Computed values

We ran PBE0-D3(BJ)//ωB97X-D3(BJ) on the gas-phase dissociative ionization e⁻ + BCl3(NMe3) → BCl3 + NMe3⁺ + 2 e⁻ (remark: not checked against measurements) and found that its thermodynamic threshold (T = 0 K) is 8.85 eV.